DFT results

compound & symmetry & theory & result \\
\hline
SrW₅Si₃ & Imma, #74 & r2SCAN & average volume per atom 17.9 A^3/atom \\
CrMoF₇ & C2, #5 & HSE06+D3 & magnetization M 0.00 μB/atom \\
Co2Pt & P-3m1 & r2SCAN & bulk elastic modulus 236 GPa \\
Cs₃Fe₂Br₉ & R-3c, #167 & r2SCAN & rigidity modulus 7 GPa; tensile modulus 17 GPa \\
WO & P-3m1, #164 & r2SCAN & E_f -1.40 eV per atom \\
BiSi₂Se₆ & P-1, #2 & r2SCAN & E_f -0.46 eV per atom \\
LaYHfSe₅ & P4/nmm, #129 & r²SCAN+rVV10 & magnetization M 0.00 μB/atom \\
Cs₃SiH₃I₂ & P3m1, #156 & r2SCAN & E_f -0.89 eV per atom \\
MgVBe₂ & P4/mmm, #123 & r2SCAN & E_f 0.19 eV per atom \\
GaAlO₃ & R32, #155 & AFQMC on cohesion (against r²SCAN) & AFQMC correction to the cohesive energy 0.01 eV per atom \\
In₂AlN₂ & Pmc2₁, #26 & r2SCAN & theoretical energy band gap 0.00 eV \\
ScAg3Sb2 & Amm2 & r²SCAN+rVV10 & average volume per atom 21.7 A^3/atom \\
CuF & Fm-3m & r2SCAN & average volume per atom 11.3 A^3/atom \\
La₂MgMn₂P₂N₂(107) surface & I4/mmm, #139 & r2SCAN & surface formation energy 1.08 J/m2 \\
CoRhBi₂ & Pmm2, #25 & r²SCAN+rVV10 & magnetization M 0.47 μB/atom \\
Ba₂SnGeO₆ & P2₁2₁2₁, #19 & r2SCAN & calculated density 5.83 g/cm^3; decomposition energy (negative if stable) 37 meV atom⁻¹; cohesive energy per atom 5.27 eV per atom \\